(110) monoclinic Bi2Ti2O7 surface in C2/m, 11.2 Å thick film by vdW-DF3-opt2 => ionization potential (IP) 6.37 eV
(11-20) trigonal LaCu2InO4 surface in P-3m1, 5.4 Å thick film by HSE12s+SOC => ionization potential (IP) 4.89 eV
(100) orthorhombic ordered Cd0.25Zn0.75S surface in Pmn21, 9.6 Å thick film by r²SCAN => ionization potential (IP) 6.30 eV
Ga4Se3S in Cm, sheet, 2 layers by HSE06@PBE (remark: doubtful) => ionization potential (IP) 6.10 eV
(110) cubic LiZrRhPb surface in F-43m, 9.2 Å thick film by HSE06 => ionization potential (IP) 3.13 eV
(010) monoclinic ordered In0.4Al0.6P0.8Sb0.2 surface in Cm, 6.1 Å thick film by PBEsol => ionization potential (IP) 5.39 eV
monoclinic InSeF in C2/m, two-dimensional crystal, 2 layers thick by HSEsol => ionization potential (IP) 6.73 eV
hexagonal YFBr2 in P63/mmc, two-dimensional crystal, thickness 1 layer by N12 => ionization potential (IP) 7.29 eV